BiIn2Ni3 [No. 191] was studied in r²SCAN, where its mean atomic volume equals 17.7 A^3/atom.

YSrF5 [No. 123] (on the lattice of SrLaF5) was studied in DSH, where its calculated minimum direct energy gap equals 11.05 eV.

Within GGA-PBEsol, Sn3Sr4O10 [No. 139] (+0.8% biaxial strain in the (100) plane) is found to have a calculated bandgap of 1.70 eV.

Within HSE03, InTi [No. 123] is found to have a density of states N(E) averaged over approximately EF ± 0.2 eV of 0.731 states/eV per atom and a mean Fermi velocity ⟨vF⟩ of 3.945 10⁵ m/s.

Within TPSS, MoHgO4 [No. 13] is found to have a calculated minimum direct energy gap of 1.851 eV.

RhLu3O [No. 167] was studied in r²SCAN, where its density of states N(E) averaged over approximately EF ± 0.2 eV equals 0.844 states/eV per atom.

InKP2S7 [No. 5] (at 2 GPa) was studied in r²SCAN, where its maximum distance from K to its first-shell neighbors equals 3.470 Å and its dilatation ΔV/V equals -8.370 %.

Within GGA-PBEsol, Ti3NbAlCo [Amm2] is found to have a mean atomic volume of 15.1 A^3/atom.